First-principles data

SevenNet-0+D3(BJ) (machine-learned potential) gives tetragonal RbNaCdS2 (I-4m2) a shear modulus (Hill average) of 9.26 GPa, a Young's modulus (Hill average) of 24.73 GPa, an elastic constant C11 of 50.98 GPa, an elastic constant C12 of 17.70 GPa, an elastic constant C13 of 15.20 GPa and an elastic constant C33 of 32.36 GPa. DFT-PBEsol predicts that cubic aluminum vanadate (F-43m) has a shear modulus (Hill average) of 22.47 GPa, a Young's modulus (Hill average) of 62.60 GPa, an elastic constant C11 of 115.9 GPa, an elastic constant C12 of 87.99 GPa and an elastic constant C44 of 30.93 GPa. PET-OMAD-S (machine-learned potential) predicts that orthorhombic BaAl2S2Se2 (Cccm) has a shear modulus (Hill average) of 17.83 GPa, a Young's modulus (Hill average) of 44.99 GPa, a Poisson's ratio (Hill average) of 0.262, a longitudinal speed of sound in a polycrystal of 3.876 km/s, a transverse speed of sound in a polycrystal of 2.203 km/s and an elastic Debye temperature of 244.0 K. DFT-PBEsol gives tetragonal Au2HgSiTe4 (I-42m) a shear modulus (Hill average) of 15.67 GPa, a Young's modulus (Hill average) of 42.92 GPa, an elastic constant C11 of 69.13 GPa, an elastic constant C12 of 47.45 GPa, an elastic constant C13 of 49.43 GPa and an elastic constant C33 of 62.76 GPa. SevenNet-l3i5 (machine-learned potential) predicts that orthorhombic Hf2MoN (Immm) has a shear modulus (Hill average) of 63.30 GPa, a Young's modulus (Hill average) of 170.6 GPa, a Poisson's ratio (Hill average) of 0.348, a longitudinal speed of sound in a polycrystal of 4.712 km/s, a transverse speed of sound in a polycrystal of 2.277 km/s and an elastic Debye temperature of 303.1 K. PET-MAD-S 1.6 (machine-learned potential) gives tetragonal MoRu5Si4 (P4/mmm) a shear modulus (Hill average) of 120.6 GPa, a Young's modulus (Hill average) of 309.0 GPa, an elastic constant C11 of 428.8 GPa, an elastic constant C12 of 129.7 GPa, an elastic constant C13 of 146.6 GPa and an elastic constant C33 of 412.6 GPa. PET-OMat-S (machine-learned potential) predicts that orthorhombic Mo2RhCo (Pmmm) has a shear modulus (Hill average) of 111.7 GPa, a Young's modulus (Hill average) of 291.6 GPa, a Poisson's ratio (Hill average) of 0.305, a longitudinal speed of sound in a polycrystal of 6.136 km/s, a transverse speed of sound in a polycrystal of 3.248 km/s and an elastic Debye temperature of 449.9 K. SevenNet-l3i5 (machine-learned potential) gives orthorhombic V3Pd (Cmmm) a shear modulus (Hill average) of 32.03 GPa, a Young's modulus (Hill average) of 90.97 GPa, a Poisson's ratio (Hill average) of 0.420, a longitudinal speed of sound in a polycrystal of 5.489 km/s, a transverse speed of sound in a polycrystal of 2.036 km/s and an elastic Debye temperature of 286.0 K. PET-OMat-S (machine-learned potential) gives cubic Zr3AlC (Pm-3m) a shear modulus (Hill average) of 75.49 GPa, a Young's modulus (Hill average) of 190.1 GPa, an elastic constant C11 of 244.2 GPa, an elastic constant C12 of 75.20 GPa, an elastic constant C44 of 70.01 GPa and a Poisson's ratio (Hill average) of 0.259. SevenNet-0+D3(BJ) (machine-learned potential) predicts that Al3NP2 (Imm2) has a shear modulus (Hill average) of 33.85 GPa, a Young's modulus (Hill average) of 90.93 GPa, a Poisson's ratio (Hill average) of 0.343, a Vickers hardness (empirical estimate) of 5.111 GPa, a longitudinal speed of sound in a polycrystal of 7.310 km/s and a transverse speed of sound in a polycrystal of 3.572 km/s. MACE-MPA-0 (machine-learned potential) gives orthorhombic Ba2PdPtGe6 (Amm2) a shear modulus (Hill average) of 32.20 GPa, a Young's modulus (Hill average) of 83.55 GPa, a Poisson's ratio (Hill average) of 0.297, a longitudinal speed of sound in a polycrystal of 3.855 km/s, a transverse speed of sound in a polycrystal of 2.070 km/s and an elastic Debye temperature of 244.3 K. DFT-PBEsol gives Sr2AuBi (Fm-3m) a shear modulus (Hill average) of 23.18 GPa, a Young's modulus (Hill average) of 58.44 GPa, an elastic constant C11 of 81.63 GPa, an elastic constant C12 of 20.14 GPa and an elastic constant C44 of 19.17 GPa. DFT-PBEsol gives rhombohedral SrGeS2 (R-3m) a shear modulus (Hill average) of 36.65 GPa, a Young's modulus (Hill average) of 91.72 GPa, an elastic constant C11 of 104.3 GPa, an elastic constant C12 of 29.66 GPa and an elastic constant C13 of 46.75 GPa. PET-OMat-S (machine-learned potential) gives tetragonal ordered InP0.5Sb0.5 (I-42d) a shear modulus (Hill average) of 24.53 GPa, a Young's modulus (Hill average) of 62.48 GPa, an elastic constant C11 of 68.31 GPa, an elastic constant C12 of 34.98 GPa, an elastic constant C13 of 35.49 GPa and an elastic constant C33 of 65.38 GPa. PET-OMat-S (machine-learned potential) predicts that trigonal WTaAl10 (P312) has a shear modulus (Hill average) of 89.97 GPa, a Young's modulus (Hill average) of 212.9 GPa, an elastic constant C11 of 211.8 GPa, an elastic constant C12 of 46.29 GPa, an elastic constant C13 of 64.44 GPa and an elastic constant C33 of 238.7 GPa. MACE-MPA-0 (machine-learned potential) predicts that orthorhombic Cu2GeS2Se (Imm2) has a shear modulus (Hill average) of 25.43 GPa, a Young's modulus (Hill average) of 67.23 GPa, a Poisson's ratio (Hill average) of 0.322, a longitudinal speed of sound in a polycrystal of 4.493 km/s, a transverse speed of sound in a polycrystal of 2.302 km/s and an elastic Debye temperature of 283.9 K. PET-OMat-S (machine-learned potential) gives trigonal GaAl5N3As3 (P3m1) a shear modulus (Hill average) of 37.81 GPa, a Young's modulus (Hill average) of 99.79 GPa, an elastic constant C11 of 130.5 GPa, an elastic constant C12 of 52.92 GPa, an elastic constant C13 of 76.72 GPa and an elastic constant C33 of 176.9 GPa. PET-MAD-S 1.6 (machine-learned potential) gives Li2LaBiTe4 (P2/m) a shear modulus (Hill average) of 17.44 GPa, a Young's modulus (Hill average) of 44.42 GPa, a Poisson's ratio (Hill average) of 0.274, a longitudinal speed of sound in a polycrystal of 3.075 km/s, a transverse speed of sound in a polycrystal of 1.716 km/s and an elastic Debye temperature of 181.9 K. MACE-MPA-0+D3(BJ) (machine-learned potential) gives Na2PtS2 (Immm) a shear modulus (Hill average) of 13.16 GPa, a Young's modulus (Hill average) of 36.39 GPa, a Poisson's ratio (Hill average) of 0.383, a longitudinal speed of sound in a polycrystal of 3.593 km/s, a transverse speed of sound in a polycrystal of 1.563 km/s and an elastic Debye temperature of 197.6 K. DFT-PBEsol predicts that In2S2Te (I41md) has a shear modulus (Hill average) of 10.59 GPa, a Young's modulus (Hill average) of 26.15 GPa, an elastic constant C11 of 33.60 GPa, an elastic constant C12 of 7.73 GPa, an elastic constant C13 of 8.82 GPa and an elastic constant C33 of 30.06 GPa. PET-OMAD-S (machine-learned potential) predicts that monoclinic Cs2Te5 (C2/m) has a shear modulus (Hill average) of 8.21 GPa, a Young's modulus (Hill average) of 21.19 GPa, a Poisson's ratio (Hill average) of 0.291, a longitudinal speed of sound in a polycrystal of 2.273 km/s, a transverse speed of sound in a polycrystal of 1.233 km/s and an elastic Debye temperature of 120.0 K. MACE-MPA-0 (machine-learned potential) predicts that BaSr2SnC (P4/mmm) (remark: doubtful: it relaxed to a cell whose proportions differ from the given one's by over 8%) has a shear modulus (Hill average) of 16.84 GPa, a Young's modulus (Hill average) of 41.20 GPa, an elastic constant C11 of 50.55 GPa, an elastic constant C12 of 13.07 GPa, an elastic constant C13 of 11.58 GPa and an elastic constant C33 of 49.86 GPa. Stillinger-Weber (force field) gives rhombohedral Cd5Hg3Se4Te4 (R3m) a shear modulus (Hill average) of 20.76 GPa, a Young's modulus (Hill average) of 54.28 GPa, an elastic constant C11 of 76.94 GPa, an elastic constant C12 of 33.30 GPa, an elastic constant C13 of 30.56 GPa and an elastic constant C33 of 80.29 GPa. AM05 gives Cu2ZnTiS4 (I-42m) a shear modulus (Hill average) of 19.12 GPa, a Young's modulus (Hill average) of 53.14 GPa, an elastic constant C11 of 100.6 GPa, an elastic constant C12 of 74.14 GPa and an elastic constant C13 of 68.93 GPa.